Simulation summary

tetragonal tantalum trialuminide in I4/mmm, D0₂₂, [001] uniaxial compression, all other stress components zero; DFT (r2SCAN); relative volume change at 0.8% compressive strain: -0.5 %; relative volume change at 2% compressive strain: -1.3 %; relative volume change at 4% compressive strain: -2.6 %; relative volume change at 6% compressive strain: -3.6 %; relative volume change at 8% compressive strain: -4.6 %; relative volume change at 10% compressive strain: -5.4 %
CoAl in Pm-3m, under a constant hydrostatic tension of 2 GPa, in shear on (110) along [001], other stresses relaxed, stress and strain counted from the hydrostatic state; DFT (r2SCAN) (remark: run without spin, though a magnetic state lies lower at the highest stress); relative volume change at 1.4% shear strain: 0.0 %; relative volume change at 3.5% shear strain: 0.1 %; relative volume change at 7% shear strain: 0.4 %; relative volume change at 10.5% shear strain: 0.9 %; relative volume change at 14% shear strain: 1.5 %; relative volume change at 17.5% shear strain: 2.3 %
cubic elemental rhodium in Fm-3m, under uniaxial tension along [221], all other stress components relaxed; DFT (r2SCAN) (remark: past the first instability in r2SCAN); ΔV/V0 at 8.8% tensile strain: 4.3 %; ΔV/V0 at 10% tensile strain: 4.7 %; ΔV/V0 at 11.2% tensile strain: 5.0 %; ΔV/V0 at 12.5% tensile strain: 5.0 %
indium monophosphide in F-43m, ordered alloy with nitrogen at a site fraction x = 1/8 on the phosphorus sublattice, neutral In8P7N supercell, space group F-43m, uniaxial tension along [111], all other stress components relaxed; DFT (r2SCAN) (remark: past the peak, where the crystal may have given way); ΔV/V0 at 10.3% tensile strain: 7.5 %
BP in F-43m, in shear on (111) along [11-2], other stresses relaxed; DFT (r2SCAN); relative volume change at 1.4% shear strain: 0.0 %; relative volume change at 3.5% shear strain: 0.0 %; relative volume change at 7% shear strain: 0.0 %; relative volume change at 10.5% shear strain: 0.1 %; relative volume change at 14% shear strain: 0.1 %; relative volume change at 17.5% shear strain: -0.1 %
CaO in Fm-3m, in shear on (001) along [110], other stresses relaxed; DFT (r2SCAN); relative volume change at 21% shear strain: -0.9 %; relative volume change at 24.5% shear strain: -1.2 %; relative volume change at 28% shear strain: -1.4 %; relative volume change at 31.5% shear strain: -1.6 %
hexagonal gallium monosulfide in P63/mmc, isostructural with β-GaS, [0001] tensile strain under uniaxial stress conditions; r²SCAN+rVV10; ΔV/V0 at 1% tensile strain: 0.9 %; ΔV/V0 at 1.75% tensile strain: 1.6 %; ΔV/V0 at 2.5% tensile strain: 2.3 %; ΔV/V0 at 3.8% tensile strain: 3.4 %
TaN in P-62m, ε-phase structure, in tension along [10-10], other stresses relaxed; DFT (r2SCAN); ΔV/V0 at 1% tensile strain: 0.5 %; ΔV/V0 at 2.5% tensile strain: 1.3 %; ΔV/V0 at 5% tensile strain: 2.5 %; ΔV/V0 at 7.5% tensile strain: 3.7 %; ΔV/V0 at 10% tensile strain: 4.9 %; ΔV/V0 at 12.5% tensile strain: 5.9 %
IrO2 in P42/mnm, rutile-type structure, in tension along [001], other stresses relaxed; DFT (r2SCAN) (remark: run without spin, though a magnetic state lies lower at the highest stress); ΔV/V0 at 1% tensile strain: 0.3 %; ΔV/V0 at 2.5% tensile strain: 0.9 %; ΔV/V0 at 5% tensile strain: 2.0 %; ΔV/V0 at 7.5% tensile strain: 3.3 %; ΔV/V0 at 10% tensile strain: 4.8 %; ΔV/V0 at 12.5% tensile strain: 6.3 %
orthorhombic dinickel silicide in Pnma, Co2Si-type, b < a < c, uniaxial tension along [100], all other stress components relaxed; DFT (r2SCAN); ΔV/V0 at 6.6% tensile strain: 2.4 %; ΔV/V0 at 6.9% tensile strain: 2.5 %; ΔV/V0 at 7.2% tensile strain: 2.6 %; ΔV/V0 at 7.5% tensile strain: 2.7 %; ΔV/V0 at 10% tensile strain: 3.3 %
cubic ceric oxide in Fm-3m, fluorite structure, (001)[100] shear, other stress components relaxed; DFT (r2SCAN); relative volume change at 1.4% shear strain: 0.0 %; relative volume change at 3.5% shear strain: 0.1 %; relative volume change at 7% shear strain: 0.3 %; relative volume change at 10.5% shear strain: 0.8 %; relative volume change at 14% shear strain: 1.4 %; relative volume change at 17.5% shear strain: 2.2 %
cubic zirconium(III) nitride in Fm-3m, tensile axis [111], superimposed isotropic tension held at 2 GPa, remaining stresses relaxed, with the hydrostatically expanded crystal as the stress and strain reference; DFT (r2SCAN) (remark: past the first instability in r2SCAN); ΔV/V0 at 20% tensile strain: 11.6 %; ΔV/V0 at 22.5% tensile strain: 13.5 %; ΔV/V0 at 25% tensile strain: 15.6 %; ΔV/V0 at 27.5% tensile strain: 17.7 %; ΔV/V0 at 30% tensile strain: 19.9 %; ΔV/V0 at 32.5% tensile strain: 22.2 %
cubic gallium(III) antimonide in F-43m, tensile axis [111], superimposed isotropic tension held at 2 GPa, remaining stresses relaxed, with the hydrostatically expanded crystal as the stress and strain reference; DFT (r2SCAN); ΔV/V0 at 1% tensile strain: 0.7 %; ΔV/V0 at 2.5% tensile strain: 1.9 %; ΔV/V0 at 5% tensile strain: 3.8 %; ΔV/V0 at 7.5% tensile strain: 5.9 %; ΔV/V0 at 10% tensile strain: 8.1 %; ΔV/V0 at 12.5% tensile strain: 10.5 %